DFT results

PET-OMat-S (machine-learned potential) gives orthorhombic TiTaCu₅Pt (Pmm2) (remark: without LO-TO splitting) a highest zone-center phonon of 263 cm⁻¹.
r²SCAN gives tetragonal Cs₂MgSnS₄ (I4̄2m) (remark: without LO-TO splitting) a highest zone-center phonon of 359 cm⁻¹.